We ran rev-vdW-DF2 on MgZrFeGe2 (space group #12) and found that its N(E) within ~0.2 eV of E_F is 0.682 states/eV per atom.

When ZrPtAl (space group #189) (ε_[1-100] = -1%, uniaxial) is calculated with HSE12s+SOC (remark: doubtful: the average over energy may be far from the value at the Fermi level itself, and can even change the other way), the N(E) within ~0.2 eV of E_F is 0.535 states/eV per atom.

When Ti5Co3 (space group #123) (pressurized to 12 GPa) is calculated with DFT-LDA, the N(E) within ~0.2 eV of E_F is 0.954 states/eV per atom.

When HgPd2Ag (space group #225) is calculated with r2SCAN meta-GGA, the N(E) within ~0.2 eV of E_F is 0.256 states/eV per atom and the average v_F is 8.357 10⁵ m/s.